First-principles data

Formula	Symmetry	Method	Density of states within about 0.2 eV of the Fermi level [states/eV per atom]	Spin polarisation near the Fermi level [%]
Ba2ZrRuO6	P4/mmm	r²SCAN	0.218	-77.71